Calculated properties

r2SCAN, of the electrons alone, at long wavelengths run on hexagonal elpasolite Cs2NaAlF6 finished: refractive index n = 1.471, birefringence magnitude = 0.008
r2SCAN, of the electrons alone, at long wavelengths run on ZrTi2S6 in C2/m finished: refractive index n = 3.504, birefringence magnitude = 1.323
r2SCAN, of the electrons alone, at long wavelengths run on ordered K0.5Na0.5CaBO3 in P-6 finished: refractive index n = 1.641, birefringence magnitude = 0.050
r2SCAN, of the electrons alone, at long wavelengths run on ScMgCuAsP in P3m1 finished: refractive index n = 3.910, birefringence magnitude = 0.028